Q: What does MS-PBEl give for NbVAs2Te2 [C2/c] (remark: doubtful: it includes the strain energy of another functional's geometry)?
A: The energy of mixing from NbAsTe and VAsTe in the Immm structure is -13.38 meV/atom.